When an unsupported 8-cation-layer (111) slab cleaved from ferroelectric o-Hf₀.₅Zr₀.₅O₂ (Pca21) (polar axis c, Hf and Zr in alternate planes, in-plane lattice relaxed, with areas as cut, bare) is calculated with r2SCAN+rVV10 (remark: not checked against measurements), the avg. O bond length (O CN = 2, positive polar face) is 2.02 angstrom, the average Bader charge of O_2c on the P+ surface is -1.28 e, the avg. O bond length (O CN = 3, positive polar face) is 2.17 angstrom, the average Bader charge of O_3c on the P+ surface is -1.34 e, the avg. O bond length (O CN = 4, positive polar face) is 2.18 angstrom and the average Bader charge of O_4c on the P+ surface is -1.35 e.
We ran r2SCAN+rVV10 on a free-standing (010) film of 2 cation layers cut from polar orthorhombic (Pca21) HfO2 (polar axis c, bare) (remark: not checked against measurements) and found that its mean bond distance from surface O to its 2 nearest-neighbor cations is 1.96 angstrom, its average q_Bader of surface O bound to 2 cations is -1.21 e, its mean bond distance from surface O to its 4 nearest-neighbor cations is 2.18 angstrom and its average q_Bader of surface O bound to 4 cations is -1.34 e.
We ran r2SCAN+rVV10 on a slab model of the antipolar orthorhombic Pbca ZrO₂ (210) surface (free-standing, 3 cation layers) (hkl relative to a 10.1 Å × 5.3 Å × 5.1 Å cell, unpassivated) (remark: not checked against measurements; it may have no barrier to the lower form; only metastable) and found that its average bond length d_avg of O coordinated to 2 metal atoms at the surface with lower E_vac is 2.01 angstrom, its mean Bader partial charge of O with cation coordination number 2 at the lower-vacuum-level termination is -1.25 e, its average bond length d_avg of O coordinated to 3 metal atoms at the surface with lower E_vac is 2.12 angstrom and its mean Bader partial charge of O with cation coordination number 3 at the lower-vacuum-level termination is -1.32 e.